Calculated properties

optB88-vdW//r2SCAN+rVV10 predicts that the reaction HfCl4 → HfCl3* + Cl* at a full inhibitor layer of aniline (bound by aniline → C6H6N* + ½ H2; 1.9 per nm²), less one molecule per cell, on clean (0001) facet of Ru (simulation cell cross-section 1.57 nm²) (remark: not checked against measurements) has a ΔE‡ relative to the separated reactants of -2.36 eV, a transition-state energy relative to the adsorbed state of 0.54 eV, a transition-state destabilization by the inhibitor (positive if raised), inhibited minus uninhibited surface at their respective best sites of -0.12 eV and a reaction energy from the separated reactants to the adsorbed products of -2.46 eV.
r2SCAN molecular dynamics predicts that a recoiling N atom in AlN (P63mc) (wurtzite structure, bonded to 4 Al, 192-atom cell at 0 K, kicked along [-0.37 1 -0.63 0.32], 20° from pointing at a bonded neighbour, on a line that passes 0.7 Å from the Al atom 1.8 Å ahead, one trajectory after a recoil of 39.1 eV) has a residual Al vacancy count of 0.00, a residual N vacancy count of 1, a number of displaced atoms remaining (interstitial, off-site or antisite) of 2, a N_repl (same-species replacements) of 1 and a final PKA displacement of 3.0 Å.
RPBE//r2SCAN+rVV10 predicts that the reaction WF6 → WF5* + F* (dissociative adsorption) on Mo(110), with half a layer of O in threefold hollows (2×1) (1.12 nm² cell) (remark: not checked against measurements; other bonds change too) has a reaction energy ΔE, separated reactants → product of 0.45 eV.
HSE gives Os on Ga's site in InGaZnO4 (P2/m) (with its cations ordered, net spin 1 μB at charge +2 and 0 μB at charge +1) (remark: the spin is unsure) an E(2+/+) - E_VBM of 1.98 eV and an E_CBM - E(2+/+) of 1.04 eV.
rev-vdW-DF2//r2SCAN+rVV10 gives the reaction O-GaEt2* + NH3 → O-GaEt(NH2)* + C2H6 (co-reactant's ligand exchange; following O-H* + GaEt3 → O-GaEt2* + C2H6; the grafted Ga is bonded to one O and one OH of the surface) on α-cristobalite SiO2(101) with single silanols (one OH per surface Si) at 4.9 per nm² (periodic surface cell, 1.63 nm²) (remark: r2SCAN+rVV10 missed its lab check on barriers) a forward reaction barrier from the adsorbed state of 1.14 eV, a ΔE_TS with reactants at infinite separation as reference of 0.22 eV and a barrier for the back reaction of the adsorbed products of 0.86 eV.
r2SCAN+rVV10//rev-vdW-DF2 gives the reaction CH2CNCH* → CHCNCH* + H* on Ir(111) (remark: not checked against measurements) a reaction energy at infinite separation of the adsorbed species of -0.35 eV.
harmonic transition-state theory on optB88-vdW//rev-vdW-DF2 predicts that the reaction Al(CH3)* → Al* + CH3* on Al-terminated θ-CuAl2(001) (remark: the same calculation in rev-vdW-DF2 missed its lab check on barriers) has a log10 k_fwd (s⁻¹) at 200 °C of 8.6, a log10 k_fwd (s⁻¹) at 300 °C of 9.1, a log10 k_fwd (s⁻¹) at 400 °C of 9.5 and a log10 of the reverse rate constant in s⁻¹ at 300 °C, per site at unit coverages of 7.5.
HSE06 + Boltzmann transport with a constant mean free path predicts that fluorite-type lutetium dihydride (relaxed using the r2SCAN functional) (remark: the same calculation in r2SCAN missed its lab check) has an initial slope dρ_H/dB of the ordinary Hall resistivity at 295 K (negative if electron-like) of 0.130 ×10⁻¹⁰ m³/C.
rev-vdW-DF2 gives one molybdenum atom incorporated on the iridium sublattice of IrSi at 0.8 Å below the silicon-terminated (011) face (crystal axes b, a, c in order of increasing length) (remark: this method missed its lab check on pure metals) a substitution energy of Mo for Ir relative to bulk Mo and bulk Ir of 1.47 eV and an energy change on moving the impurity to this site from an equivalent site 3.5 Å below the surface of 0.19 eV.
r2SCAN+rVV10 predicts that a ferroelectric o-phase (Pca21) ZrO2 (001) layer between two grounded C-terminated TaC (111) contacts (8 cation layers, rock-salt TaC strained to match the film, abrupt interfaces, single domain, polarization referenced to cubic fluorite) (remark: the same calculation in HSE06 missed its lab check; an electrode reconstructed) has an n-type Schottky barrier with polarisation pointing away from the interface of 2.02 eV, an electron Schottky barrier height with polarization pointing toward the interface of 2.03 eV, a depth of the valence-band maximum below the electrode Fermi level (P away from the interface) of 2.44 eV and a p-type SBH (polarization into the interface) of 2.43 eV.
HISS predicts that a near-interface Ge dangling bond with two Si and one Ge back-bonds at SiO2 on strain-relaxed Si0.75Ge0.25(001) (1.4 Å from interface 1 on the Si0.75Ge0.25 side) (remark: one site in one model; shallow levels aren't counted) has an equilibrium trap charge state with the Fermi level at E_v of Si0.75Ge0.25 of 1 e and a charge state with the lowest formation energy for E_F at the CBM of Si0.75Ge0.25 of -1 e.
r2SCAN+rVV10 predicts that Me2NNH2 adsorbed on hydroxylated α-Al2O3(0001), with 15.3 bridging OH per nm² (adsorbed as the whole molecule, 0.73 per square nanometre) has a smallest H-acceptor separation among surface-donated O-H···N hydrogen bonds of 1.79 Å and a largest N-H bond length change, adsorbed minus free molecule of 0.011 Å.
r²SCAN gives a Si vacancy in the core of the 30° partial dislocation of Shockley type in Si (elemental silicon) (Fd-3m, #227) (Burgers vector 1/6⟨112⟩, line along ⟨110⟩, glide plane (111), core structure: glide set, with its core atoms paired along the line, one defect per 15.4 Å of line) (remark: this method missed its lab check) a binding energy to the dislocation (positive = attractive) at a Fermi level 0.14 eV above the VBM of 1.72 eV and a binding energy to the dislocation (positive = attractive) at a Fermi level 0.73 eV above the VBM of 1.52 eV.
transition-state theory on r2SCAN+rVV10 gives one H2O molecule in a-SiOC (9 at.% C, H-free, Si42C10O64 supercell) (at one cell's limiting aperture, a ring window of 9 Si and 9 O atoms, centered 2.36 Å from the closest atom of the undeformed glass, nearest contact H–O 1.71 Å) (remark: not checked against measurements; the glass is a bond-switching model; may hold only below about 10^1 Pa; for the intact gas, which may also react with the glass; uncertain by an order of magnitude or more; a real film may be far more permeable) a base-10 logarithm of the gas permeability of that cell in mol/(m·s·Pa) at 25 °C in the dilute limit of -16.5.
r²SCAN predicts that NiAl (Pm-3m) (in tension along [211], other stresses relaxed) has a lateral strain ε_lat normal to the plane containing the load axis and [01-1] at 15% longitudinal tensile strain of -1.2 %, a lateral strain ε_lat normal to the plane containing the load axis and [01-1] at 17.5% longitudinal tensile strain of -1.2 %, a lateral strain ε_lat normal to the plane containing the load axis and [01-1] at 18.1% longitudinal tensile strain of -1.2 %, a lateral strain ε_lat normal to the plane containing the load axis and [01-1] at 18.8% longitudinal tensile strain of -1.3 %, a lateral strain ε_lat normal to the plane containing the load axis and [01-1] at 20% longitudinal tensile strain of -1.2 % and a lateral strain ε_lat normal to the plane containing the load axis and [01-1] at 21.3% longitudinal tensile strain of -1.1 %.
HSE06 on r2SCAN geometries predicts that an O atom (bonded to 1 In and 2 Ga; 3.52 Å from the defect) at interstitial H (charge -1; as a hydroxyl; nearest metals Ga at 2.5 Å, Ga at 2.5 Å, In at 2.5 Å, In at 2.6 Å and In at 2.7 Å) in a-InGaO (In:Ga = 3:1) (remark: such values missed their lab check; a learned potential made the glass; metals trap two of the electrons, and in HSE06 such forms are almost never as stable as charge +1) has a C_Q (e²qQ/h) of ¹⁷O of 4.85 MHz.